Calculated properties

When the reaction Ru(cymene)(tmm)* → Ru(cyclo[C(C(CH3)2)CHCHC(CH3)CHCH])(tmm)* + H* on Ru(0001) (cymene: p-cymene, tmm: trimethylenemethane) is calculated with optB88-vdW//rev-vdW-DF2 (remark: the same calculation in rev-vdW-DF2 missed its lab check), the E_a from the adsorbed reactant is 0.29 eV and the E_TS relative to the gas-phase reactant is -1.45 eV.
We ran RPBE//rev-vdW-DF2 on Mo(CH₂CHCH₂)(a) → Mo(CH₂CCH₂)(a) + H(a) on the Mo(321) facet and found that its E_a from the adsorbed reactant is 1.01 eV.
We ran RPBE//rev-vdW-DF2 on the surface reaction CCHCHCCHC(ads) → CHCCHCHC(ads) + C(ads) on iodine-covered Rh(111) (3.0 I atoms/nm²) (slab cell with a surface area of 1.01 nm²) and found that its E_a from the adsorbed reactant is 1.41 eV, its reverse activation barrier from the separately adsorbed products is 1.34 eV and its change in apparent activation energy relative to the clean surface, both measured from the gas phase is 0.69 eV.
When CH₃CH₂CH₂(a) → CH₃CHCH₂(a) + H(a) on the Ir(211) facet is calculated with optB88-vdW//rev-vdW-DF2 (remark: the same calculation in rev-vdW-DF2 missed its lab check), the E_a from the adsorbed reactant is 0.33 eV.
We ran optB88-vdW//rev-vdW-DF2 on the surface reaction HF* → F* + H* on the Si-terminated MnP-type RhSi(011) surface (axes b < a < c) (remark: the same calculation in rev-vdW-DF2 missed its lab check) and found that its E_a from the adsorbed reactant is 0.17 eV and its E_TS relative to the gas-phase reactant is -0.16 eV.
We ran RPBE//rev-vdW-DF2 on the reaction acac* → CH₃C(O)CHC(CH₂)O* + H* on Co/Si-terminated CoSi(100) (acac: acetylacetonate) and found that its E_a from the adsorbed reactant is 0.69 eV.
When the reaction TiBr* → Ti* + Br* on Si-terminated C54-TiSi2(111) is calculated with rev-vdW-DF2 (remark: this method missed its lab check; the top lies below the separated reactants or products), the E_a from the adsorbed reactant is 0.97 eV.
We ran rev-vdW-DF2 on the dissociation of adsorbed SiH₄ into adsorbed SiH₃ and H on Mo/Si-terminated tetragonal MoSi₂(110) (remark: this method missed its lab check; the top lies below the separated reactants or products) and found that its E_a from the adsorbed reactant is 0.02 eV and its E_TS relative to the gas-phase reactant is -1.27 eV.